Hf0.5V0.5N in Fm-3m, random solid solution | r2SCAN | mixing energy -46.3 meV/atom | interaction parameter -0.370 eV per shared site | density 10.04 g/cm³ | volume above Vegard's law 4.4 %
Ti3Ga0.75Ge0.25C2 in P6_3/mmc, random solid solution | r2SCAN | mixing energy -6.8 meV/atom | interaction parameter -0.218 eV per shared site | density 5.31 g/cm³ | volume above Vegard's law -0.1 %
Bi2S1.125Se1.875 in P1, random solid solution | r2SCAN+rVV10 (remark: The cell didn't keep the structure that is given, since its atoms moved up to 1.1 Å from their sites, so its values are those of a distorted form; The semilocal gap was 0.17 eV narrower at other k-points than at the end members' valleys, so the gap is too wide by about that) | mixing energy 11.0 meV/atom | interaction parameter 0.078 eV per shared site | density 6.92 g/cm³ | volume above Vegard's law 6.4 %
Cu2Cd0.5Mn0.5SiSe4 in Pmn2_1, random solid solution | r2SCAN | mixing energy 0.8 meV/atom | interaction parameter 0.027 eV per shared site | net spin moment 0.00 μB/atom | density 5.22 g/cm³ | volume above Vegard's law 0.0 %